Calculated properties

| Compound | Space group | System | Theory | Remark | Result |
|---|---|---|---|---|---|
| oxidation in aqueous solution of the Si-Si bond in Si(OH)2-Si on an edge of a ten-silicon-atom cage capped with H, mimicking a (100) face, by H2O2 together with F⁻ ions | - | microsolvated with 3 more H2O, 1 mol/L etchant, pre-formed etchant complex, alternative route, oxidation in several steps | LC-ωPBE-D3(BJ)/SMD//B3LYP-D4 | this method missed its lab check | free energy of activation ΔG_act (25 °C, max. rise from reactants or any prior minimum) 91.8 kJ/mol |
| molybdenum (Mo) | Im-3m, #229 | ordered alloy formed by replacing 1 out of every 16 Mo atoms with Pd, charge-neutral Mo15Pd cell with Pm-3m symmetry, uniaxial tensile loading along [100], all other stress components relaxed to zero | DFT-r2SCAN | - | elastic strain energy per atom under a tensile strain of 12.5% 177.4 meV/atom; elastic strain energy per atom under a tensile strain of 15% 228.2 meV/atom |
| Cu | Fm-3m | ordered alloy with Mo on 1 of 16 Cu sites, neutral Cu15Mo cell of symmetry Im-3m | RPBE | - | mean a-axis lattice parameter in terms of the host cell 3.704 Å |
| reaction of Ru(cymene)(chd) with CH3 in the gas phase to form Ru(cyclo[C(C(CH3)2)CHCHC(CH3)CHCH])(chd) + CH4 | - | chd: 1,3-cyclohexadiene, cymene: p-cymene | ωB97M-V//ωB97X-D3(BJ) | - | Eckart tunneling correction factor for the highest transition state at 100 °C 5.6; Eckart tunneling correction factor for the highest transition state at 200 °C 2.8; Eckart tunneling correction factor for the highest transition state at 300 °C 2; Eckart tunneling correction factor for the highest transition state at 400 °C 1.7 |
| SiO2(101) (α-cristobalite, 4.9 single silanols/nm²) | - | band of the O-H stretch of weakly hydrogen-bonded OH bonded to Hf and Si (one mode per cell) at the reacting site after the step B-O-H* + HfCl4 → B-O-HfCl3* + HCl (earlier: BCl3 binds at O-H and loses Cl as HCl, then H2O replaces the grafted group's Cl with OH, releasing HCl (twice)), lateral cell size 1.6 nm² | r²SCAN+rVV10 | the product may have lower forms | ⟨d⟩ of the stretching bonds 0.974 Å; interatomic force constant along the bond axis, from the Cartesian Hessian 43.9 eV/Å²; H···Cl H-bond distance 2.35 Å |
| zinc orthostannate (Zn2SnO4) | P4_122, #91 | iridium at the tin position (Ir_Sn) | DFT-HSE06 | - | zero-phonon transition energy for electron capture by the q = +1 defect 1.78 eV; reorganisation energy λ for electron capture by a centre of charge +1 0.75 eV; mean phonon energy of the q → q − 1 electron-capture transition with q = +1 70 meV; Huang–Rhys factor S (lower bound, electron capture, q = +1) 10.7; classical electron capture barrier ΔE_b (initial charge +1) 0.36 eV; luminescence peak if a centre of charge +1 captures an electron radiatively 1.03 eV |
| γ-InSe (R3m) with 3.12 % of the In atoms substituted by Zn, i.e. 5.3×10²⁰ Zn per cm³ | - | 3D bulk layered phase, charge-neutral ordered dopants, site bonded to 3 Se and 1 In, lower half of its layer along z, undoped r2SCAN+rVV10 cell, 3m dopant site, no spin-orbit | LAK on r²SCAN+rVV10 geometries | not checked against measurements; another form is close in energy, and other methods may prefer it | cell volume times rms matrix element of the dopant potential between valence states separated by 0.52 Å⁻¹ and lying 0.36 eV from the band edge 160 eV Å³ |
| HCHO* → HCO* + H* on Ru(0001) at a MeCp precoverage of 1.9 nm⁻² | - | simulation cell of 1.59 nm² in the surface plane | rev-vdW-DF2 | this method missed its lab check on clean surfaces' barriers; any barrier to entering the layer is left out | transition-state energy relative to the gas-phase reactant -1.30 eV |